Calculated properties

1. Zr₂Ta₂CN [#10]: GGA-PBEsol mass density 10.75 g/cc, mean nearest-neighbour (NN) spacing 2.204 Å, unit-cell parameter a 5.074 Å, unit-cell edge length b 3.167 Å, length of lattice vector c 5.481 Å, mean bond length between the Ta site and its 3 nearest neighbours 2.178 Å
2. NaPd₂ [#227]: r²SCAN mass density 7.372 g/cc, mean nearest-neighbour (NN) spacing 2.811 Å, unit-cell parameter a 7.518 Å, mean bond length between the Pd site and its 6 nearest neighbours 2.658 Å
3. TiAu₄ [#87], ε_biax = +1.6% in the (110) plane: GGA-PBEsol E(ε) − E(0) 5.478 meV atom⁻¹, half-trace of the in-plane stress tensor (compression negative) 3.189 GPa
4. PdPtAuCu2 [Cm]: HSE heat of formation -0.14 eV atom⁻¹
5. TiSi₄C₅ [#82], (001) biaxial strain, ε_∥ = +3.6%, ε_⊥ = 0: r²SCAN theoretical direct gap E_g,dir 2.369 eV
6. W₂NbCN₂ [#44]: GGA-PBEsol density of electronic states g(E) within roughly 0.4 eV on either side of the Fermi level 0.348 states/eV per atom, modulus of rigidity (Hill average) 150.3 GPa, Young's modulus (Voigt–Reuss–Hill average) 391.0 GPa, ν_H 0.300, polycrystalline P-wave velocity 6.464 km/s, transverse elastic wave velocity in the polycrystal 3.454 km/s
7. ordered In₀.₇₅Ga₀.₂₅Se₀.₅S₀.₅ [#160], under uniaxial strain of +1.5% in the [11-20] direction: PET-OMat-S+D3(BJ) (machine-learned potential) volume 26.6 A^3/atom
8. SrLaCu₂P₂ [#164], constrained to the SrLaPt₂P₂ lattice: HSE theoretical band gap 0.00 eV
9. ZnSc₂HfO₆ [#148]: GGA-PBEsol elastic tensor component C13 56.65 GPa, elastic tensor component C33 153.2 GPa, elastic tensor component C44 24.41 GPa, ν_H 0.312, polycrystalline P-wave velocity 5.914 km/s, transverse elastic wave velocity in the polycrystal 3.089 km/s
10. Sc₂HfSe₄ [#65]: SevenNet-0 (machine-learned potential) modulus of rigidity (Hill average) 28.27 GPa, Young's modulus (Voigt–Reuss–Hill average) 72.71 GPa, ν_H 0.286, polycrystalline P-wave velocity 3.928 km/s, transverse elastic wave velocity in the polycrystal 2.150 km/s, Debye temperature derived from elastic moduli 252.2 K
11. Sr₂Ir₂GaGe [#99]: SevenNet-l3i5 (machine-learned potential) (remark: doubtful: it relaxed to a cell whose proportions differ from the given one's by over 8%) volume 25.5 A^3/atom
12. tungsten diarsenide (WAs₂) [#12], (001) biaxial strain, ε_∥ = +1%, ε_⊥ = 0: CHGNet 0.3.0 (machine-learned potential) E(ε) − E(0) 2.617 meV atom⁻¹, half-trace of the in-plane stress tensor (compression negative) 2.380 GPa